P-type transport in matlockite (PbClF) was studied in r²SCAN+SOC, where its Seebeck coefficient (1e+18 cm⁻³ doping, 900 K) equals 816 μV/K, its Seebeck coefficient (1e+19 cm⁻³ doping, 900 K) equals 618 μV/K, its Seebeck coefficient (1e+20 cm⁻³ doping, 900 K) equals 419 μV/K and its Seebeck coefficient (1e+21 cm⁻³ doping, 900 K) equals 225 μV/K. Within HSE06+SOC, free carriers (electrons) in rhombohedral BaSr3Ca2Mo2O12 [R3m, rhombohedral] is found to have a Seebeck coefficient (1e+18 cm⁻³ doping, 900 K) of -751 μV/K, a Seebeck coefficient (1e+19 cm⁻³ doping, 900 K) of -553 μV/K, a Seebeck coefficient (1e+20 cm⁻³ doping, 900 K) of -355 μV/K and a Seebeck coefficient (1e+21 cm⁻³ doping, 900 K) of -163 μV/K.